DFT results

monoclinic HgPb₂O₂I₂ (C2/m, monoclinic) by r2SCAN shifted to the HSE06 gap+SOC => static index of refraction (electronic only) 2.54, ε∞ 6.48, real part of the complex refractive index at 589 nm 2.76, optical anisotropy Δn in the long-wavelength limit 0.225, birefringence at 589 nm 0.317, photon energy hν at the 1 per micron onset of direct absorption 2.81 eV